VWPd₂ (Cmmm) was studied in DFT-PBEsol, where its calculated energy gap equals 0.00 eV.
In3B2As5 (Imm2) was studied in DFT-HSE06, where its calculated energy gap equals 0.57 eV.
RbLaSSe (R3m) was studied in r2SCANh, where its calculated energy gap equals 3.28 eV.
Within HISS+SOC, MgSc₂Zn (Cmmm) is found to have a calculated energy gap of 0.00 eV.